We ran DFT-r2SCAN on an O atom (bonded to 2 In and 1 Ga; 3.96 Å from the defect) at an O vacancy holding one H (charge +1; as H on metal; the missing O was bonded to 1 In, 1 Ga and 2 Zn; nearest metals Zn at 2.1 Å, Ga at 2.1 Å, In at 2.1 Å, Zn at 2.3 Å and Zn at 3.3 Å) in am-InGaZnO4 (remark: not checked against measurements; a learned potential made the glass; without the cell's charged background, about 0.2 eV higher per unit of positive charge; with the core hole its sign may differ) and found that its O 1s XPS binding energy shift (initial-state approximation) referenced to the mean of all O sites in the defect-free film is -0.26 eV and its initial-state O 1s core-level shift (CLS) from the same atom's binding energy in the pristine structure is 0.01 eV.